Computed values

The reaction NH2* + aniline → NHPh* + NH3 (surface group's replacement) on β-Si₃N₄(101̄0) functionalized with 4.5 NH₂ and 4.5 NH per square nanometer (computational cell spanning 1.32 nm^2) was studied in r2SCAN+rVV10 (remark: not checked against measurements), where its adsorption energy before reaction (negative if bound) equals -0.86 eV, its reaction energy (from the separated reactants to the separated products) equals -0.05 eV, its reaction energy (from the separated reactants to the separated products, at the best site found) equals -0.34 eV, its reaction energy (from the separated reactants to the adsorbed products, before desorption) equals -0.42 eV and its desorption energy of the gaseous product equals 0.37 eV.
the gas-phase ion-pair formation e⁻ + NHEt → NEt⁺ (rearranged) + H⁻ + e⁻ (parent molecule: ethylaminyl radical) was studied in r2SCAN-D4//ωB97X-D3(BJ) (remark: not checked against measurements), where its thermochemical threshold energy at 0 K equals 9.74 eV.
Within HSE, the (N_O–Al_Ga) defect complex in InGaZnO₄ (P2/m) (Ga and Zn ordered in rows, charge +2, spin 1/2, on the O site with 2 Ga and 2 Zn at a mean 1.99 Å, about Cs symmetry, nucleus: O with 2 Ga at 1.86 to 1.93 Å and 1 Zn at 2.06 Å, 3.09 Å from the atom with the most spin, mean of 2 alike) is found to have a principal ¹⁷O hyperfine value (smallest in size) of -2.12 MHz, a principal ¹⁷O hyperfine value (middle in size) of -2.16 MHz, a principal ¹⁷O hyperfine value (largest in size) of -7.95 MHz and a core-polarization part of the isotropic ¹⁷O hyperfine coupling of 1.44 MHz.
the gas-phase dissociation AlBr3(OMe2)⁻ (in loosely held pieces) → AlBr2(OMe2) + Br⁻ was studied in ωB97M-V//ωB97X-D3(BJ) (remark: not checked against measurements), where its dissociation energy at 0 K equals 1.63 eV.
Rb2Au3Tl (Pmma) (r2SCAN structure, axes a < b < c) was studied in HSE06 + Boltzmann transport with a constant mean free path (remark: the same calculation in r2SCAN missed its lab check; the mean Hall coefficient's sign depends on the scattering that is assumed; so anisotropic that a polycrystal's value can lie far from the mean), where its ordinary weak-field Hall coefficient at 295 K (negative if electron-like) (field along a) equals -90.4 ×10⁻¹⁰ m³/C, its ordinary weak-field Hall coefficient at 295 K (negative if electron-like) (field along b) equals 48.9 ×10⁻¹⁰ m³/C, its ordinary weak-field Hall coefficient at 295 K (negative if electron-like) (field along c) equals 22.6 ×10⁻¹⁰ m³/C and its ordinary weak-field Hall coefficient at 295 K (negative if electron-like) (averaged over directions) equals -6.29 ×10⁻¹⁰ m³/C.
An In atom (neighbours O at 2.07, 2.12, 2.15, 2.23 and 2.28 Å; nearest metal In at 3.28 Å; 3.01 Å from the defect) at an O vacancy (charge +2; the missing O was bonded to 3 In and 1 Zn; nearest metals Zn at 1.9 Å, In at 1.9 Å, In at 2.6 Å, In at 2.9 Å and In at 3.0 Å) in a-In–Ga–Zn–O with cation ratio In:Ga:Zn = 3:1:2 was studied in HSE06 on r2SCAN geometries (remark: such values missed their lab check, which had only other elements; a learned potential made the glass), where its quadrupole coupling C_Q of ¹¹⁵In equals 295 MHz and its field-gradient asymmetry η equals 0.36.
Within r2SCAN+rVV10, the reaction MoCl5 → MoCl4* + Cl* at a full inhibitor layer of ethanol (bound by EtOH → C2H5O* + ½ H2; 6.7 per nm²) on clean TiN (100) facet (1.78 nm² periodic slab model) (remark: not checked against measurements; a product has no bond to the surface, and might desorb) is found to have a reaction energy (from the separated reactants to the adsorbed products) of -1.72 eV.
Within transition-state theory on optB88-vdW//r2SCAN+rVV10, the reaction C4H10O3P* → C4H9* + HO3P* at a full inhibitor layer of butylphosphonic acid (bound by BuPO3H2 → PC4H10O3* + H*; 3.8 per nm²) on clean C54-TiSi₂(001) (1.57 nm² periodic slab model) (remark: r2SCAN+rVV10 missed its lab check on layers' densities and losses; faster ways of decomposing weren't searched; the product can fall back, so it assumes a further step that takes 1 s; the products may lie far above their lowest places; the slab has a lower form; with estimated vibrations) is found to have a log10 of the net rate per site in s⁻¹, ignoring competing reactions (150 °C) of -24.5, a log10 of the net rate per site in s⁻¹, ignoring competing reactions (250 °C) of -19.8, a log10 of the net rate per site in s⁻¹, ignoring competing reactions (350 °C) of -16.6 and a log10 of the net rate per site in s⁻¹, ignoring competing reactions (450 °C) of -14.3.
Within ωB97M(2)//PBE0-D3(BJ), the gas-phase reaction Ti(OtBu)4 + H2 → TiH(OtBu)3 + tBuOH (remark: not checked against measurements) is found to have an activation enthalpy at 298 K (one step, from separated reactants) of 151.2 kJ/mol.
Within DD-r2SCAN, F on N's site next to O on N's site in wurtzite GaN (P63mc) (in its lowest form at each charge) (remark: the pair may not be bound; its two charges lie on unlike sites or axes; not checked against measurements) is found to have a transition level above valence band (+3/+1) of 2.26 eV, a pressure coefficient of the transition level's height above the valence band (+3/+1) of -8 meV/GPa and a pressure coefficient of the transition level's depth below the conduction band (+3/+1) of 46 meV/GPa.
Within r²SCAN, Se on C's site in 4H-SiC (P63mc) (in its lowest form at each charge) (remark: its two charges lie on unlike sites or axes; not checked against measurements) is found to have a transition level above valence band (+2/+1) of 1.94 eV, a pressure coefficient of the transition level's height above the valence band (+2/+1) of 4 meV/GPa and a pressure coefficient of the transition level's depth below the conduction band (+2/+1) of -2 meV/GPa.
the reaction AlH(Me-amd)* → Al(Me-amd)* + H* on Ru(0001) (Me-amd: N,N'-dimethylacetamidinate) was studied in RPBE//rev-vdW-DF2 (remark: the top lies below the separated reactants or products), where its activation barrier from the adsorbed reactant equals 0.07 eV.
the gas-phase dissociation HfCl4(NHMe2)⁺ (in loosely held pieces) → HfCl3(NHMe2) + Cl⁺ was studied in ωB97M-V//ωB97X-D3(BJ) (remark: not checked against measurements), where its dissociation energy at 0 K equals 9.15 eV.
atomic F adsorbed on Mo/Si-terminated tetragonal MoSi2(110) was studied in r2SCAN+rVV10//rev-vdW-DF2 (remark: the same calculation in rev-vdW-DF2 missed its lab check on binding energies), where its harmonic free energy of adsorption at 10 Pa (200 °C) equals -3.77 eV, its harmonic free energy of adsorption at 10 Pa (300 °C) equals -3.57 eV and its harmonic free energy of adsorption at 10 Pa (400 °C) equals -3.36 eV.
Within GGA-PBEsol, SrNi₅P₃ (Cmcm) (r2SCAN cell and atomic positions, with b > c > a) is found to have a mean Fermi velocity of 2.91 ×10⁵ m/s.
the gas-phase reaction AsH2Et → AsH2 + Et was studied in a collision-limit estimate on PBE0-D3(BJ) (remark: not checked against measurements), where its log10 of an upper bound on the high-pressure rate constant in s⁻¹ (200 °C) equals -8.2, its log10 of an upper bound on the high-pressure rate constant in s⁻¹ (300 °C) equals -3.4 and its log10 of an upper bound on the high-pressure rate constant in s⁻¹ (400 °C) equals -0.1.
The I2-type BSF on (0001) in Zr (P6₃/mmc) (ε⊥ = +3% (tension positive), energies as enthalpies at the resulting constant normal stress) was studied in LDA on r2SCAN geometries (remark: not checked against measurements), where its fault energy equals 190 mJ/m².
Within GGA-PBEsol, interstitial F at the coincidence interface of RuAl(110) with Ti-terminated TiN(111) (one solute atom per 1.64 nm², matched at 13:21 surface cells, rotated by 11.3°, TiN strained by 1.7% and -1.2%) (remark: the same calculation in r2SCAN missed its lab check; an idealized interface, with no sites tried inside the TiN; the conductor would break within itself first) is found to have a Rice-Wang change in the work of separation per solute atom (negative if embrittling) (solute on the TiN fracture surface) of -3.36 eV.
CH2CH2OH adsorbed on Mo(110) precovered with 10.7 F per nm² (1.12 nm² cell) was studied in rev-vdW-DF2 (remark: the layer has a lower arrangement that the search missed), where its net Bader charge on the adsorbate equals -0.26 e, its work function change on adsorption equals -0.42 eV and its highest harmonic wavenumber of the adsorbate equals 3422 cm-1.
Within ωB97M-V//ωB97X-D3(BJ), the gas-phase ion-pair formation e⁻ + GaMe2(dmp) → GaMe(dmp)⁺ + CH3⁻ + e⁻ (dmp: 3-dimethylaminopropyl) (remark: not checked against measurements) is found to have a thermochemical threshold energy at 0 K of 7.97 eV.
Within vdW-DF2, HCl on bare beta-Mo₂N(001) (coverage 0.69 per nm², reacted: split into Cl (on Mo) and H (on Mo), 1 Cl-H bond opened) (remark: the same calculation in r2SCAN+rVV10 missed its lab check; the surface is metastable, as it has a lower form; other products may be lower) is found to have a reactive adsorption energy from the gas (negative if exothermic) of -2.32 eV.
Within ωB97M-V/SMD//B3LYP-D4 with no outer waters, aqueous [AuBr4]⁻ (square planar, singlet) is found to have a Wiberg bond order from Au to Br of 0.44.
Within r²SCAN, a Ga atom (bonded to 4 O at 1.83 to 1.91 Å) in a-In–Ga–Zn–O with cation ratio In:Ga:Zn = 2:2:1 (defect-free quenched configuration #1) (remark: such values missed their lab check; a learned potential made the glass) is found to have a quadrupole coupling C_Q of ⁷¹Ga of 15.6 MHz and a field-gradient asymmetry η of 0.28.
the AbA BaB AbA BaB polytype of 4-layer MoS₂ (stacking notation starts at the bottom, capitals mark anions) was studied in rev-vdW-DF2 with spin-orbit coupling (remark: not checked against measurements), where its share of the conduction band minimum on layer 1 from the bottom equals 14 %, its share of the conduction band minimum on layer 2 from the bottom equals 36 %, its share of the conduction band minimum on layer 3 from the bottom equals 36 % and its share of the conduction band minimum on layer 4 from the bottom equals 14 %.